Computed values

With r2SCAN + spin-orbit coupling, we obtain for AuLaO3 (Pbcm) a spin splitting of the valence band of 0.00 meV, a valence-band spin-splitting coefficient α of 0.00 eV Å, a SOC-induced conduction-band spin splitting of 0.00 meV and a linear spin-splitting coefficient of the conduction band of 0.00 eV Å.
With r2SCAN + spin-orbit coupling, we obtain for AcBrCN2 (P21/m) a spin splitting of the valence band of 0.00 meV, a valence-band spin-splitting coefficient α of 0.00 eV Å, a SOC-induced conduction-band spin splitting of 0.00 meV and a linear spin-splitting coefficient of the conduction band of 0.00 eV Å.
Calculations on AcCFN2 (P21/m) with r2SCAN + spin-orbit coupling yield a spin splitting of the valence band of 0.00 meV, a valence-band spin-splitting coefficient α of 0.00 eV Å, a SOC-induced conduction-band spin splitting of 0.00 meV and a linear spin-splitting coefficient of the conduction band of 0.00 eV Å.
Calculations on As2CsGaZn (C2/m) with r2SCAN + spin-orbit coupling yield a spin splitting of the valence band of 0.00 meV, a valence-band spin-splitting coefficient α of 0.00 eV Å, a SOC-induced conduction-band spin splitting of 0.00 meV and a linear spin-splitting coefficient of the conduction band of 0.00 eV Å.
With r2SCAN + spin-orbit coupling, we obtain for BaLu2Te4 (Pnma) a spin splitting of the valence band of 0.00 meV, a valence-band spin-splitting coefficient α of 0.00 eV Å, a SOC-induced conduction-band spin splitting of 0.00 meV and a linear spin-splitting coefficient of the conduction band of 0.00 eV Å.
With r2SCAN + spin-orbit coupling, we obtain for SrAg2HfF8 (Pmmm) a spin splitting of the valence band of 0.00 meV, a valence-band spin-splitting coefficient α of 0.00 eV Å, a SOC-induced conduction-band spin splitting of 0.00 meV and a linear spin-splitting coefficient of the conduction band of 0.00 eV Å.
Calculations on H4K2LiRb (Cmcm) with r2SCAN + spin-orbit coupling yield a spin splitting of the valence band of 0.00 meV, a valence-band spin-splitting coefficient α of 0.00 eV Å, a SOC-induced conduction-band spin splitting of 0.00 meV and a linear spin-splitting coefficient of the conduction band of 0.00 eV Å.
Calculations on C6H6AgNO2 (P21/c) with r2SCAN + spin-orbit coupling yield a spin splitting of the valence band of 0.00 meV, a valence-band spin-splitting coefficient α of 0.00 eV Å, a SOC-induced conduction-band spin splitting of 0.00 meV and a linear spin-splitting coefficient of the conduction band of 0.00 eV Å.
Calculations on TlAs2O6 (P-31m) with r2SCAN + spin-orbit coupling yield a spin splitting of the valence band of 0.00 meV, a valence-band spin-splitting coefficient α of 0.00 eV Å, a SOC-induced conduction-band spin splitting of 0.00 meV and a linear spin-splitting coefficient of the conduction band of 0.00 eV Å.
Calculations on SrPd2S4 (P21/m) with r2SCAN + spin-orbit coupling yield a spin splitting of the valence band of 0.00 meV, a valence-band spin-splitting coefficient α of 0.00 eV Å, a SOC-induced conduction-band spin splitting of 0.00 meV and a linear spin-splitting coefficient of the conduction band of 0.00 eV Å.
With r2SCAN + spin-orbit coupling, we obtain for TlAuBr2 (C2/m) a spin splitting of the valence band of 0.00 meV, a valence-band spin-splitting coefficient α of 0.00 eV Å, a SOC-induced conduction-band spin splitting of 0.00 meV and a linear spin-splitting coefficient of the conduction band of 0.00 eV Å.
Calculations on Na2Pb3S4 (C2/m) with r2SCAN + spin-orbit coupling yield a spin splitting of the valence band of 0.00 meV, a valence-band spin-splitting coefficient α of 0.00 eV Å, a SOC-induced conduction-band spin splitting of 0.00 meV and a linear spin-splitting coefficient of the conduction band of 0.00 eV Å.